Task: estimate the r2SCAN-D4/SMD//B3LYP-D4 result for Si–O bond cleavage in the low-k organosilicate cluster model Si(OSiH3)2(CH3)–OSiH3 by HF2⁻ with NH4⁺ in aqueous solution (with 3 extra water molecules treated explicitly, 1 mol L⁻¹ preassembled etchant, via an associative pathway) (remark: this method missed its lab check).
Answer: ΔG‡ at 25 °C (maximum rise in G from the reactants or any prior minimum) 63.9 kJ/mol and log10 k (Eyring, per bond, k in s⁻¹, 25 °C, 1 M preassociated etchant) 1.6

Task: estimate the ωB97M-V//ωB97X-D3(BJ) result for the gas-phase dissociation BH(NMe2) → BH + NMe2 (remark: not checked against measurements).
Answer: bond dissociation energy (BDE) at 0 K 4.57 eV

Q: What does ωB97M-V//ωB97X-D3(BJ) give for the product complex of the gas-phase silylation Ti(N(CH3)2)2Cl2 + SiH4 → Ti(N(CH3)2)(SiH3)Cl2 + HN(CH3)2 (singlet) (remark: not checked against measurements)?
A: The relative enthalpy at 298 K (vs. separated reactants) is 30.5 kJ/mol.

Q: What does r2SCAN give for Ta on Hf's site in monoclinic HfO2 in P21/c (net spin 0 μB at charge +1 and 1 μB at charge 0) (remark: from an extrapolated curve; such barriers missed their lab check, and real ones can be far lower)?
A: The classical electron capture barrier at charge +1 from the configuration coordinate diagram is 0.00 eV and the Marcus-theory energy barrier to electron capture, initial charge +1 is 0.00 eV.

Task: estimate the optB88-vdW//rev-vdW-DF2 result for the CH3NC(CH3)NCH2* + O* → CH3NC(CH3)NCH* + OH* step on the (111) surface of Ni (remark: the same calculation in rev-vdW-DF2 missed its lab check).
Answer: activation energy E_a (reference: reactants adsorbed separately) 1.32 eV

Task: estimate the r2SCAN+rVV10 result for the band of the O-H stretch of OH bonded to Si (the lower in wavenumber of 2 such; one mode per cell) at the reacting site before the step O-SiH2I* + H2O → O-SiH2(OH)* + HI (earlier: SiH2I2 binds at O-H and loses I as HI) on OH-terminated α-cristobalite SiO2(101) with 4.9 single Si-OH groups per nm² (cell area 1.6 nm²).
Answer: average interatomic distance in the bonds that stretch 0.967 Å and longitudinal Cartesian force constant between the bonded atoms 46.8 eV/Å²

Q: What does optB86b-vdW on r2SCAN geometries give for Si migration by the vacancy mechanism in TaC in Fm-3m (on C's site, paired with a vacancy of C) (remark: not checked against measurements; activation energies built on it missed their lab check)?
A: The activation energy for migration in three dimensions is 3.30 eV and the peak energy of the highest impurity–vacancy exchange step, measured from the most strongly bound impurity–vacancy pair is 3.30 eV.

Task: estimate the r2SCAN result for layered hexagonal Al0.67Sc0.33N alloyed with B (8.33% of the cation sublattice), flat layers imposed (in-plane cell vectors of the wurtzite phase's (0001) plane scaled by +1% biaxial strain, one special quasi-random Al28Sc16B4N48 cell) (remark: not checked against measurements).
Answer: a 3.280 Å and c lattice parameter 4.571 Å

Task: estimate the HSE06 result for an O vacancy decorated with 2 H atoms close to the a-Al2O3/bixbyite-In2O3(001) interface (depth into In2O3 (bixbyite) from interface 1: 2.4 Å) (remark: one site in one model; not checked against measurements).
Answer: binding energy (positive if bound) relative to 2 separate atoms of interstitial H 7.3 Å into the bixbyite In2O3 (Fermi level at the CBM of bixbyite In2O3) 0.30 eV

Task: estimate the r2SCAN+rVV10 result for the etch step *MoO2 + *F → MoO2F(g) (the Mo is an adatom, and takes F from the terrace) on Mo(110) at a terrace loading of 0.9 F/nm² (1.12 nm² surface cell) (remark: not checked against measurements; the open-shell product is less sure).
Answer: ΔE to the separated products 5.66 eV, desorption energy of the volatile product 5.25 eV and desorption energy of the gaseous product relative to its most stable adsorbed state found 5.70 eV

Task: estimate the scalar-relativistic r2SCAN result for an isolated Zn⁰–Te⁰ atom pair (most stable electronic state found within the spin-unrestricted approach).
Answer: net number of unpaired spins at a separation of 0.3 Å 0.00, net number of unpaired spins at a separation of 0.35 Å 2, net number of unpaired spins at a separation of 0.5 Å 2, net number of unpaired spins at a separation of 0.6 Å 2, net number of unpaired spins at a separation of 0.7 Å 2 and net number of unpaired spins at a separation of 0.8 Å 0.00

Q: What does r2SCAN+rVV10 give for Ba-doped m-HfO2 (P21/c), 9.38 cat% Ba, with 4.69% compensating O vacancies (zero pressure, one Hf29Ba3O61 SQS) (remark: not checked against measurements)?
A: The shortest cell edge in the pseudocubic setting is 5.109 Å, the middle pseudocubic lattice parameter is 5.233 Å and the length of the longest pseudocubic cell edge is 5.322 Å.

Q: What does r2SCAN give for an extra Ir atom in hydrogenated amorphous silicon carbonitride (SiCN:H) with 39% H (charge +3, mean over cells' lowest sites) (remark: the glass is a bond-switching model)?
A: The QTAIM charge of Ir is 0.14 e and the total magnetic moment is 0 Bohr magnetons.

Task: estimate the B2GP-PLYP-D3(BJ)//ωB97X-D3(BJ) result for the gas-phase ion-pair formation e⁻ + AlMe(OMe)2 → AlMe(OMe)⁺ + OCH3⁻ + e⁻ (remark: not checked against measurements).
Answer: thermochemical threshold E_th(0 K) 9.75 eV

Q: What does r2SCAN+rVV10 give for a t-ZrO2 (100) slab in vacuum (P42/nmc, 8 cation layers) (indices for (a, b, c) = (3.6, 3.6, 5.2) Å, 3 H2O(ads) per 37 Å² on each side) (remark: not checked against measurements; some molecules are loosely bound and turn easily; sensitive to the arrangement of H; the k-mesh can miss a band edge)?
A: The mean electron affinity χ of the two faces, referenced to the bulk conduction band minimum is 2.01 eV.

Task: estimate the r2SCAN+rVV10 on r2SCAN geometries result for the recoil ejection of Cl from the surface of H-passivated Si(100)-2×1 (one H on every dimer atom) after H-to-Cl exchange at an areal density of 3.4 nm⁻² (topmost Cl, bonded to 1 surface Si atom, initial velocity along the outward normal, 1.18 nm² supercell, T = 0 K) (remark: the same calculation in r2SCAN missed its lab check on differences between elements' cohesive energies).
Answer: rigid dissociation energy for loss of neutral Cl (no atoms relaxed) 4.22 eV

Q: What does scalar-relativistic ωB97M-V give for an isolated Ca⁰–Ag⁰ atom pair (lowest electronic state found, relative to the separated-atom limit) (remark: not checked against measurements)?
A: The pair interaction energy at an interatomic distance of 0.25 Å is 9757.8 eV, the pair interaction energy at an interatomic distance of 0.3 Å is 6504.6 eV, the pair interaction energy at an interatomic distance of 0.35 Å is 4380.3 eV, the pair interaction energy at an interatomic distance of 0.4 Å is 3065.5 eV, the pair interaction energy at an interatomic distance of 0.45 Å is 2217.0 eV and the pair interaction energy at an interatomic distance of 0.5 Å is 1644.1 eV.

Q: What does HSE06//r2SCAN+rVV10 give for the removal of one surface atom as GeH(g) on initially bare Ge(100), with buckled dimers (p(2×2)), after adsorbing 4.7 H per nm² (1.28 nm² cell) (remark: not checked against measurements; an upper bound)?
A: The removal energy at the easiest site found, with any ligands taken from the surface is 5.60 eV.

Task: estimate the HSE06 result for a near-interface Ge dangling bond backed by three Ge, GeO2 on Ge(001) (1.5 Å into the Ge from interface 2, total charge +1, reaction: Ge-H + H on an anion → bare Ge + H2) (remark: one path at one site in one model; the reactants have a lower arrangement; not checked against measurements).
Answer: relative energy of the initial configuration (zero: isolated neutral dangling bond + gaseous H2 + hole at the top of the Ge valence band) -0.66 eV

Q: What does HSE06 give for a Si vacancy near the interface of SiO2 on 4H-SiC(11-20) (distance to interface 2: 5.3 Å, within 4H-SiC, site coordination: 4 C) (remark: one site in one model; the defect moves or rebonds away from this site; this method missed its lab check)?
A: The (+1/0) charge transition level above the VBM of amorphous SiO2 is 4.06 eV, the (+1/0) charge transition level below the CBM of amorphous SiO2 is 3.42 eV, the position of the 0/-1 charge transition level relative to the valence-band maximum of 4H-SiC is 2.04 eV, the 0/-1 defect level measured down from the conduction-band bottom of 4H-SiC is 1.09 eV, the (0/-1) charge transition level above the VBM of amorphous SiO2 is 4.17 eV and the (0/-1) charge transition level below the CBM of amorphous SiO2 is 3.30 eV.

Task: estimate the r2SCAN result for amorphous InGaZnO4 containing an O_i defect (charge 0, as a peroxide ion, with O bonded to In at 2.15 Å, Ga at 2.20 Å, In at 2.30 Å, and O bonded to Ga at 1.95 Å, Zn at 2.13 Å) (remark: a learned potential made the glass).
Answer: r(O–O) 1.472 Å, harmonic frequency of the defect's highest localized mode with the host clamped 899 cm⁻¹ and average Bader effective charge of the O in question -0.72 e

Task: estimate the r2SCAN result for Cd segregated at the Σ5 (210)[001] symmetric tilt grain boundary in fcc Al (0.89 nm² per solute atom) (remark: this method missed its lab check).
Answer: segregation energy at the most stable site, relative to a substitutional site in bulk Al (negative = favorable segregation) -0.54 eV

Q: What does r2SCAN + SOC + Boltzmann transport with a constant mean free path give for Cd2 La1 Pd1 in Cmcm (r²SCAN geometry, a < c < b setting) (remark: not checked against measurements)?
A: The transverse orbital magnetoresistance Δρ/ρ at Bλ = 100 T nm (averaged over three axes) is 2.8 %, the transverse orbital magnetoresistance Δρ/ρ at Bλ = 1000 T nm (averaged over three axes) is 78 %, the relative resistivity change from orbital motion in a longitudinal magnetic field, averaged over three axes at Bℓ = 100 T nm is 1.1 % and the relative resistivity change from orbital motion in a longitudinal magnetic field, averaged over three axes at Bℓ = 1000 T nm is 22 %.

Task: estimate the r2SCAN-D4//ωB97X-D3(BJ) result for the production of NH2⁻ plus MoCl3 by dissociative attachment of a free electron to vapor-phase MoCl3(NH2) (remark: not checked against measurements).
Answer: thermochemical threshold E_th(0 K) 2.59 eV

Q: What does HSE06 give for the point defect Cd_Al in wurtzite AlN (net spin moment: 2 μB for charge +1, 1 μB for charge 0)?
A: The ΔQ (+1/0) is 1.11 amu^½ Å and the largest shift in atomic position between the relaxed +1 and 0 charge states is 0.08 Å.

Q: What does PBEsol (partly with r2SCAN force constants) + T-matrix and Boltzmann transport give for the point defect H_O in β-Ga2O3 (RTA solution at 300 K, 3-coordinated O site shared by two Ga tetrahedra, net charge +1, N_defect = 1×10^20 cm^-3, phonon–carrier scattering omitted) (remark: the same calculation in r2SCAN missed its lab check on dopants that give free carriers; the defect's scattering is probably a little low)?
A: The frequency below which phonons contribute 50% of κ_L is 2.1 THz and the phonon mean-free-path threshold below which 50% of heat conduction occurs is 79 nm.

Task: estimate the r2SCAN result for an O atom (of a hydroxyl; neighbours Zn at 2.00 Å (which has 5 O), In at 2.18 Å (6 O), In at 2.25 Å (6 O); H at 1.007 Å; 1.01 Å from the defect) at interstitial H (charge +1; as a hydroxyl; nearest metals Ga at 2.4 Å, In at 2.5 Å, Zn at 2.6 Å, In at 2.6 Å and Zn at 3.0 Å) in a-InGaZnO (In:Ga:Zn = 2:1:1) (remark: not checked against measurements; a learned potential made the glass; without the cell's charged background, about 0.2 eV higher per unit of positive charge; with the core hole its sign may differ).
Answer: initial-state oxygen 1s core-electron binding energy minus its mean value in the film without defects 0.85 eV and initial-state oxygen 1s core-electron binding energy minus that of the same atom without the defect 0.66 eV

Q: What does r2SCAN+rVV10 give for WZ Al0.67Sc0.33N(0001) between (0001)-oriented titanium plates with no voltage across them (8 cation planes thick, ordered alloy with zigzag chains of the rarer cation, hcp Ti strained to fit the film, single domain, at the interface that the polarization points toward) (remark: not checked against measurements; an electrode reconstructed; an interface reacted)?
A: The interfacial separation (outermost film cations to first electrode plane) is 2.33 Å, the out-of-plane buckling of the electrode's atomic layer adjacent to the film is 2.01 Å, the areal Bader charge density of the nearer half of the electrode is 16.72 e/nm², the ⟨q_Bader⟩ of the film's outermost N atoms is -1.94 e and the largest outward offset of the film's N from its terminal cation layer is 3.03 Å.

Task: estimate the HSE06 ΔSCF result for an added N atom (bonded to 1 H at 1.02 Å, 2 In at 2.07 to 2.10 Å and 1 Hf at 2.25 Å; 0.7 Å into the amorphous In2O3 from the interface) at an O vacancy with added NH (charge 0; 1.0 Å into the amorphous In2O3 from the interface) in a stack of bilayer of a-HfO2 on top of a-In2O3 (remark: atoms' shifts narrowly missed their lab check; one small model of the interface).
Answer: XPS binding energy of N 1s from the valence-band edge of amorphous In2O3, with single-line calibration to experiment 394.31 eV

Q: What does r2SCAN + SOC give for Ba1 Ge2 Ni2 in I4/mmm (geometry optimized at the r²SCAN level)?
A: The product of bulk resistivity and electron mean free path for current along a, with constant mean free path is 10.7 ×10⁻¹⁶ Ω m², the c-axis ρ₀λ figure of merit in the constant-mean-free-path approximation is 30.6 ×10⁻¹⁶ Ω m² and the product of bulk resistivity and electron mean free path ρ_0λ (constant λ, conductivity averaged over directions) is 13.7 ×10⁻¹⁶ Ω m².

Task: estimate the r2SCAN+rVV10//rev-vdW-DF2 result for an adlayer of Al(CH3) on Al-terminated Al3Ta(110) (1.4 nm² cell) (remark: not checked against measurements).
Answer: adlayer formation energy per adsorbate at 0.7/nm², with bulk Al, gaseous CH4 and gaseous H2 as reference states 0.68 eV, adlayer formation energy per adsorbate at 5.7/nm², with bulk Al, gaseous CH4 and gaseous H2 as reference states 0.24 eV, adlayer formation energy per adsorbate at 8.6/nm², with bulk Al, gaseous CH4 and gaseous H2 as reference states 0.22 eV, adlayer formation energy per adsorbate at 9.3/nm², with bulk Al, gaseous CH4 and gaseous H2 as reference states 0.30 eV, adlayer formation energy per adsorbate at 10.0/nm², with bulk Al, gaseous CH4 and gaseous H2 as reference states 0.39 eV and adlayer formation energy per adsorbate at 11.5/nm², with bulk Al, gaseous CH4 and gaseous H2 as reference states 0.60 eV

Task: estimate the r2SCAN-D4//ωB97X-D3(BJ) result for the gas-phase dissociative electron attachment e⁻ + RuF2Cl → RuFCl + F⁻ (remark: not checked against measurements).
Answer: thermochemical threshold E_th(0 K) 0.41 eV